With r²SCAN+rVV10 with dielectric-dependent hybrid r²SCAN band edges, we obtain for CdSnAs2(101) (I-42d)/ZnSnAs2(101) (I-42d), fit 2 (remark: not checked against measurements) a ΔE_v (film relative to the substrate) of -0.01 eV and a ΔE_c (film relative to the substrate) of -0.45 eV.
Calculations on CdSe(110) (F-43m)/CdZnTe2(112) (P-4m2) [zincblende (110)] with r²SCAN+rVV10 with dielectric-dependent hybrid r²SCAN band edges (remark: not checked against measurements) yield a ΔE_v (film relative to the substrate) of -0.91 eV and a ΔE_c (film relative to the substrate) of -0.96 eV.
With r²SCAN+rVV10 with HSE06 band edges, we obtain for ZnO(10-10) (P6_3mc)/AlInN2(010) (Pmc2_1) [wurtzite (10-10)] a ΔE_v (film relative to the substrate) of -0.61 eV and a ΔE_c (film relative to the substrate) of -0.61 eV.
Calculations on NaScO2(10-14) (R-3m)/CdTe(110) (F-43m) with r²SCAN+rVV10 with HSE06 band edges yield a ΔE_v (film relative to the substrate) of -1.56 eV and a ΔE_c (film relative to the substrate) of 2.93 eV.
Calculations on P-3m1 MgAl2C2(0001) on P212121 BaSiO3(001) with r²SCAN+rVV10 with HSE06 band edges yield a ΔE_v (film relative to the substrate) of 4.26 eV and a ΔE_c (film relative to the substrate) of 0.32 eV.
With r²SCAN+rVV10 with HSE06 band edges, we obtain for Fm-3m BaTe(100) on P4/nmm WO3(001) a ΔE_v (film relative to the substrate) of 2.40 eV and a ΔE_c (film relative to the substrate) of 2.78 eV.
With r²SCAN+rVV10, we obtain for AgGaSe2(110) (I-42d)/MgGeP2(110) (I-42d) (remark: not checked against measurements) a ΔE_v (film relative to the substrate) of 0.17 eV and a ΔE_c (film relative to the substrate) of -0.69 eV.
Calculations on GeTe(100) (Fm-3m)/LaP(100) (Fm-3m) with r²SCAN+rVV10 with HSE06 band edges yield a ΔE_v (film relative to the substrate) of 0.87 eV and a ΔE_c (film relative to the substrate) of 1.08 eV.
Calculations on AlGaAs2(100) (P-4m2) [zincblende (110)]/ZnSnP2(110) (I-42d) with r²SCAN+rVV10 (remark: not checked against measurements) yield a ΔE_v (film relative to the substrate) of 0.04 eV and a ΔE_c (film relative to the substrate) of 0.12 eV.
With r²SCAN+rVV10 with HSE06 band edges, we obtain for InAs(110) (F-43m)/GaSb(110) (F-43m) a ΔE_v (film relative to the substrate) of -0.57 eV. Measurements on the interface of GaSb with InAs find a valence band offset of 0.51 eV (GaSb's edge is the higher, 300 K, from measured broken-gap overlap plus InAs gap).
With r²SCAN+rVV10 with dielectric-dependent hybrid r²SCAN band edges, we obtain for GaP(110) (F-43m)/Ga2AsP(100) (P-4m2) [zincblende (110)] (remark: not checked against measurements) a ΔE_v (film relative to the substrate) of -0.36 eV and a ΔE_c (film relative to the substrate) of 0.10 eV.
With r²SCAN+rVV10 with HSE06 band edges, we obtain for Ia-3 Sc2O3(100) on P42/mnm Bi2MgO6(100) a ΔE_v (film relative to the substrate) of 0.60 eV and a ΔE_c (film relative to the substrate) of 5.22 eV.
Calculations on LaOBr(001) (P4/nmm)/RuP2(101) (Pnnm) with r²SCAN+rVV10 with HSE06 band edges yield a ΔE_v (film relative to the substrate) of -2.37 eV and a ΔE_c (film relative to the substrate) of 1.60 eV.
Calculations on MgGeAs2(100) (I-42d)/MgGeP2(001) (I-42d), fit 4 with r²SCAN+rVV10 with HSE06 band edges (remark: not checked against measurements) yield a ΔE_v (film relative to the substrate) of 0.33 eV and a ΔE_c (film relative to the substrate) of -0.24 eV.
Calculations on MgAl2O4(100) (Fd-3m)/ThOS(001) (P4/nmm) with r²SCAN+rVV10 with HSE06 band edges yield a ΔE_v (film relative to the substrate) of -2.36 eV and a ΔE_c (film relative to the substrate) of 3.07 eV.
With r²SCAN+rVV10 with HSE06 band edges, we obtain for AlP(110) (F-43m)/SrIn2O4(001) (Pnma) a ΔE_v (film relative to the substrate) of 1.79 eV and a ΔE_c (film relative to the substrate) of 0.57 eV.
Calculations on ZnS(110) (F-43m)/SnO2(100) (P4_2/mnm) with r²SCAN+rVV10 with HSE06 band edges yield a ΔE_v (film relative to the substrate) of 2.15 eV and a ΔE_c (film relative to the substrate) of 2.70 eV.
With r²SCAN+rVV10 with dielectric-dependent hybrid r²SCAN band edges, we obtain for CuCl(110) (F-43m)/ZnGeP2(110) (I-42d) (remark: this method missed its lab check) a ΔE_v (film relative to the substrate) of -0.66 eV and a ΔE_c (film relative to the substrate) of 0.51 eV.
Calculations on KAgO(110) (I4/mmm)/La3TaO7(110) (Cmcm) with r²SCAN+rVV10 with HSE06 band edges yield a ΔE_v (film relative to the substrate) of 0.12 eV and a ΔE_c (film relative to the substrate) of -1.85 eV.
With r²SCAN+rVV10 with HSE06 band edges, we obtain for Ba2ZnAs2(110) (Ibam)/Cu3PSe4(010) (Pmn2_1) a ΔE_v (film relative to the substrate) of 0.76 eV and a ΔE_c (film relative to the substrate) of 0.80 eV.
Calculations on Ibam Ba2ZnAs2(010) on R-3c TeO3(10-11) with r²SCAN+rVV10 with HSE06 band edges yield a ΔE_v (film relative to the substrate) of 3.01 eV and a ΔE_c (film relative to the substrate) of 0.98 eV.
Calculations on P-3m1 CaZn2As2(0001) on P-421m BaS3(100) with r²SCAN+rVV10 with HSE06 band edges yield a ΔE_v (film relative to the substrate) of 1.75 eV and a ΔE_c (film relative to the substrate) of 0.51 eV.
Calculations on I-42d CuAlSe2(101) on P63mc InN(11-20) with r²SCAN+rVV10 with HSE06 band edges yield a ΔE_v (film relative to the substrate) of 0.25 eV and a ΔE_c (film relative to the substrate) of 1.87 eV.
Calculations on Tl2BeF4(001) (Pnma)/LaTaO4(100) (P2_1/c) with r²SCAN+rVV10 with HSE06 band edges yield a ΔE_v (film relative to the substrate) of -0.19 eV and a ΔE_c (film relative to the substrate) of -0.12 eV.